clean Cu(111) vs. amorphous Al2O3 with 7.2 OH/nm², initial uptake of pentakis(dimethylamido)tantalum with no inhibitor, p_precursor = 10 Pa by transition-state theory on r2SCAN+rVV10 (no better than guessing on published processes) (remark: this method missed its lab check on sticking probabilities; first steps on ideal surfaces, not a film's selectivity; one patch of a glass that a learned potential made; the slab has a lower form; this approach missed its lab check on selectivity; uptake on Cu(111) may be too high) -> log10 of the uptake rate on Cu(111) over that on Al2O3 (150 °C) 0.0, log10 of the uptake rate on Cu(111) over that on Al2O3 (250 °C) 0.0, log10 of the uptake rate on Cu(111) over that on Al2O3 (350 °C) -0.2